Simulation summary

Calculations on Mg solute at the Al Σ5(310)[001] STGB (fcc) (substituting for Al, 0.99 solute atoms per nm²) with PBEsol + Landauer transport (remark: the same calculation in r2SCAN missed its lab check on pure metals' clean boundaries; may not be converged) yield a solute-induced increase in specific grain boundary resistance of 0.027 fΩ m², an area-normalized resistance of 0.344 fΩ m², a mean electron reflectance of 34.3 % and an areal Landauer conductance of 0.9958 ×10¹⁵ S/m².
Calculations on an interstitial Ag solute atom in hydrogenated amorphous silicon carbonitride SiCN:H (21% H) (charge -1, Fermi level at mid-gap, mean over cells' lowest sites) with r²SCAN (remark: not checked against measurements; the glass is a bond-switching model; the guest binds to a flaw of the glass in some cells; the glass settled further in some cells) yield an incorporation energy with respect to bulk Ag of 1.29 eV and an E<sub>sol</sub> (ref. free Ag atom) of -1.58 eV.
With rev-vdW-DF2, we obtain for the reaction Mo(PhMe)2* → Mo(cyclo[C(CH2)CHCHCHCHCH])(PhMe)* + H* on Mo(110) precovered with 9.1 NH per nm² (1.75 nm² cell) (remark: this method missed its lab check on clean surfaces' barriers; the layer has a lower arrangement that the search missed; the barrier may be too high, as the path starts above the reactants' lowest state; the layer rearranges into a higher form than its reference, and a lower one may exist) an intrinsic activation energy of the surface step, from the adsorbed reactant of 0.84 eV and a transition-state destabilization relative to the clean surface, both energies referenced to the gas (positive = less stable) of 1.61 eV.
Calculations on the gas-phase dissociation ScCl2(NMe2)⁺ → ScCl2⁺ + NMe2 with ωB97M-V//ωB97X-D3(BJ) (remark: not checked against measurements) yield a D(0 K) of 2.75 eV.